DFT results

Calculations on the (100) surface of YMn2Si2 (I4/mmm) (7.7 Å film) with TM yield a workfunction of 4.3 eV.
With r²SCAN, we obtain for a (110) slab of ordered Ta0.1Nb0.9 (P4/mmm, No. 123) (9.2 Å thick layer) a workfunction of 4.6 eV.
With r²SCAN, we obtain for a (100) slab of Al4CuRu (thickness ≈ 12 Å) a workfunction of 4.4 eV.
Calculations on a (100) slab of Ga2Nb2Ti (slab thickness of about 14 Å, indexed in the ordered cell, Ga atoms nearest the surface replaced with Al) with r²SCAN (remark: doubtful) yield a workfunction of 4.0 eV.